PBEsol predicts that BaSr3O3 [Imm2] has a volume of 27.0 Å³/atom.

optPBE-vdW gives Ti2ZrSe5Te [P3m1] (+1.5% (0001) biaxial strain) a volume of 25.7 Å³/atom.